Calculated properties

Compound	Functional	Remark	Reaction enthalpy at 298 K [kJ/mol]
homogeneous gas reaction in which Ir(CH2CHCH2)(CO)3 and SiH2Cl2 swap ligands to yield IrCl(CO)3 and SiH2ClCH2CHCH2	PW6B95-D3(BJ)//ωB97X-D3(BJ)	not checked against measurements	23.1
gas-phase reaction Al(CH3CH(CH3)O)(C2H5)2 → Al(C2H5)2 + CH3CH(CH3)O	r²SCAN+rVV10//PBE0-D3(BJ)	not checked against measurements	465.4
homogeneous gas-phase ligand metathesis Zn(CH3)2 + SiH3N(CH3)2 → Zn(N(CH3)2)(CH3) + SiH3CH3	r²SCAN-D4//ωB97X-D3(BJ)	not checked against measurements	17.0
gas-phase reaction between InF3 and SiCl3 yielding InF2 and SiCl3F by abstraction	CCSD(T)//ωB97X-D3(BJ)	-	-216.2